Calculated properties

[r2SCAN+D3(BJ)] rhombohedral PdPt3Se8 [R-3m, #166], on the lattice of Pt3PdS8: mean distance to the nearest neighbour = 2.469 Å, mean distance from the Se site to its 3 nearest neighbours = 2.471 Å